Computed values

Within LAK on r2SCAN geometries, an O atom (bonded to 3 In; 2.94 Å from the defect) at an O vacancy (charge +2; the missing O was bonded to 1 In, 1 Ga and 1 Zn; nearest metals Zn at 2.0 Å, In at 2.3 Å, Ga at 2.5 Å, Zn at 3.1 Å and In at 3.3 Å) in amorphous InGaZnO4 (cooled at 270 K/ps) (remark: such values missed their lab check; a learned potential made the glass) is found to have a ¹⁷O C_Q of 4.78 MHz.